DFT results

[ωB97M-V/SMD//B3LYP-D4 with no outer waters] aqueous conversion of [Cu(C3H3NS)(H2O)3]⁺ (distorted tetrahedral, singlet, ligand bound by 1 ring N) to [Cu(C3H3NS)(H2O)]⁺ (linear, singlet, ligand bound by 1 ring N), balanced by liquid water; ligand, in any protonation state: thiazole (remark: not checked against measurements): standard Gibbs energy change at 25 °C = -12.7 kJ/mol
[ωB97M-V/SMD//B3LYP-D4 with no outer waters] aqueous conversion of [CeCl2(H2O)6]²⁺ (square antiprismatic, singlet) to [CeCl2(H2O)5]²⁺ (pentagonal bipyramidal, singlet), balancing H2O in the liquid state (remark: not checked against measurements): standard Gibbs energy change at 25 °C = 15.2 kJ/mol
[r²SCAN-D4/SMD//B3LYP-D4 with no outer waters] aqueous conversion of [Mo(OH)3(H2O)3]⁺ (distorted octahedral, triplet) to [Mo(OH)3(H2O)2]⁺ (trigonal bipyramidal, triplet), balancing H2O in the liquid state (remark: not checked against measurements): standard Gibbs energy change at 25 °C = 0.6 kJ/mol
[PBE0-D3(BJ)/SMD//B3LYP-D4 with no outer waters] aqueous conversion of [Fe(NO3)2(H2O)4]⁺ (octahedral, sextet, ligand bound by 2 O) to [Fe(NO3)2(H2O)4]⁺ (dodecahedral, sextet, ligand bound by 4 O), ligand, in any protonation state: nitrate (remark: not checked against measurements): standard Gibbs energy change at 25 °C = 11.5 kJ/mol
[PBE0-D3(BJ)/SMD//B3LYP-D4 with no outer waters] aqueous conversion of [Co(NH3)2(H2O)4]²⁺ (octahedral, quartet) to [Co(NH3)2(H2O)2]²⁺ (tetrahedral, quartet), balancing H2O in the liquid state (remark: not checked against measurements): standard Gibbs energy change at 25 °C = 11.5 kJ/mol
[r²SCAN-D4/SMD//B3LYP-D4 with no outer waters] the aqueous conversion of [Ni(C2H4NO2)2(H2O)2] (octahedral, triplet, ligand bound by 2 amine N and 2 carboxyl O) to [Ni(C2H4NO2)2(H2O)3] (octahedral, triplet, ligand bound by 2 amine N and 1 carboxyl O), balanced by liquid water; ligand, in any protonation state: glycinate (remark: not checked against measurements): standard Gibbs energy change at 25 °C = 24.3 kJ/mol
[ωB97M-V/SMD//B3LYP-D4 with 12 explicit outer waters and a learned potential's vibrations] the aqueous conversion of [Co(C3H5NO2S)(H2O)3] (octahedral, quartet, ligand bound by 1 amine N, 1 carboxyl O and 1 thiol S) to [Co(C3H5NO2S)(H2O)4] (octahedral, quartet, ligand bound by 1 amine N and 1 thiol S), balanced by liquid water; ligand, in any protonation state: L-cysteinate (remark: not checked against measurements; unsure by about 10 kJ/mol): standard Gibbs energy change at 25 °C = 5.0 kJ/mol
[LC-ωPBE-D3(BJ)/SMD//B3LYP-D4 with no outer waters] the aqueous conversion of [NbO(O2)2(H2O)2]⁻ (roughly pentagonal bipyramidal, singlet, ligand bound by 4 O) to [Nb(O2)2(OH)2]⁻ (pentagonal pyramidal, singlet, ligand bound by 4 O), balanced by liquid water; ligand, in any protonation state: peroxide (remark: not checked against measurements): standard Gibbs energy change at 25 °C = -11.7 kJ/mol